orthorhombic Ta3RuB4 in Immm / GGA-PBE / density 12.19 g/cm³ / cohesive energy 7.54 eV/atom / states at Fermi level 0.34 per eV per atom
Ruddlesden–Popper K2SrTa2O7 / r2SCAN+rVV10 / density 6.23 g/cm³ / energy above competing phases -43 meV/atom / cohesive energy 6.42 eV/atom
tetragonal BiZnO2Cl in P4mm / r2SCAN+rVV10 / density 6.43 g/cm³ / energy above competing phases 47 meV/atom / cohesive energy 3.74 eV/atom
ThCuAl in P63mc / r²SCAN / density 8.29 g/cm³ / energy above competing phases 54 meV/atom / cohesive energy 4.79 eV/atom / states at Fermi level 0.36 per eV per atom
orthorhombic SrCaZr2O6 in Pmc2_1 / r²SCAN / density 5.03 g/cm³ / energy above competing phases 9 meV/atom / cohesive energy 6.81 eV/atom
half-Heusler TiNiGe / r²SCAN / density 6.71 g/cm³ / energy above competing phases -140 meV/atom / cohesive energy 5.15 eV/atom [observed: TiNiGe (NiTiSi type, Pnma): density 7.11 g/cm³ (293 K, X-ray density, X-ray diffraction)]
orthorhombic molybdenum iron boride (Mo2FeB2) in Pbam / r²SCAN / density 8.46 g/cm³ / cohesive energy 6.08 eV/atom / states at Fermi level 0.355 per eV per atom [observed: Mo2FeB2 (P4/mbm): density 8.441 g/cm³]
orthorhombic LiFe2F5 in Fddd / r2SCAN+U / density 3.26 g/cm³
monoclinic NiFeVO4 in Cm / r2SCAN+U / density 5.20 g/cm³ / energy above competing phases 54 meV/atom
hexagonal CsScCl3 in P6_3/mmc / GGA-PBE / density 3.09 g/cm³ / energy above competing phases 19 meV/atom / cohesive energy 3.85 eV/atom
triclinic LuHfHO3 in P-1 / r²SCAN / density 9.21 g/cm³ / energy above competing phases 52 meV/atom / cohesive energy 6.68 eV/atom
SrPt3B2 in P6/mmm / r²SCAN / density 13.27 g/cm³ / cohesive energy 5.75 eV/atom / states at Fermi level 0.27 per eV per atom
cubic AcAlO3 in Pm-3m / r²SCAN / density 8.70 g/cm³ / energy above competing phases -112 meV/atom / cohesive energy 6.72 eV/atom
orthorhombic VCoP in Pnma / GGA-PBE / density 6.82 g/cm³ / energy above competing phases -151 meV/atom / cohesive energy 5.48 eV/atom / states at Fermi level 0.78 per eV per atom
tetragonal cobalt(II) oxide (CoO) in P4_2/mmc / r2SCAN+U / density 5.25 g/cm³ [observed: CoO (Fm-3m): density 6.46 g/cm³]
orthorhombic CaNiGe in Pnma / r²SCAN / density 5.33 g/cm³ / cohesive energy 4.08 eV/atom / states at Fermi level 0.63 per eV per atom
hexagonal AuHg2I in P6/mmm / r²SCAN / density 9.53 g/cm³ / energy above competing phases 120 meV/atom / cohesive energy 1.45 eV/atom / states at Fermi level 0.24 per eV per atom
monoclinic NaCo4O5 in Pm / r2SCAN+U / density 5.89 g/cm³ / energy above competing phases 27 meV/atom
monoclinic Na2FeO3 in Cc / r2SCAN+U / density 3.60 g/cm³
hexagonal strontium aluminate in P6_322 / GGA-PBE / density 3.39 g/cm³ / energy above competing phases 46 meV/atom / cohesive energy 5.99 eV/atom
orthorhombic Sr2Ir2Zn in Immm / r²SCAN / density 9.13 g/cm³ / cohesive energy 4.22 eV/atom / states at Fermi level 0.45 per eV per atom
La2Cu2O5 in I41/amd / r²SCAN / density 5.85 g/cm³ / energy above competing phases 339 meV/atom / cohesive energy 5.39 eV/atom
tetragonal bismuth zinc titanate (Bi2ZnTiO6) in I4mm / r2SCAN+rVV10 / density 7.96 g/cm³ / energy above competing phases 49 meV/atom / cohesive energy 4.88 eV/atom
CsCl-type cesium fluoride / r²SCAN / density 5.25 g/cm³ / energy above competing phases 72 meV/atom / cohesive energy 3.56 eV/atom [observed: CsF (Fm-3m): density 4.64 g/cm³ (single crystal), cohesive energy 711 kJ/mol (heats of formation)]
tetragonal strontium metaborate (SrB2O4) in I-4 / r²SCAN / density 3.99 g/cm³ / cohesive energy 6.44 eV/atom
TiOsP in P-62m / GGA-PBEsol / density 10.92 g/cm³ / states at Fermi level 0.83 per eV per atom
KCuMnF6 in I4/mmm / r2SCAN+U / density 3.60 g/cm³ / energy above competing phases 39 meV/atom / states at Fermi level 0.14 per eV per atom
Rh2TiSn in Fm-3m / GGA-PBE / density 9.64 g/cm³ / energy above competing phases 11 meV/atom / cohesive energy 5.62 eV/atom / states at Fermi level 1.33 per eV per atom
triclinic K5Na7O6 in P1, NM calculation / r²SCAN / density 2.41 g/cm³ / cohesive energy 2.83 eV/atom
monoclinic Mn4NbS8 in Cm / r²SCAN / density 3.68 g/cm³ / energy above competing phases 59 meV/atom / cohesive energy 4.24 eV/atom
triclinic FeInI4Br in P1 / r2SCAN+U / density 3.56 g/cm³ / energy above competing phases 70 meV/atom
rhombohedral RbMnBrCl3 in R3 / r²SCAN / density 3.02 g/cm³ / energy above competing phases 39 meV/atom / cohesive energy 3.12 eV/atom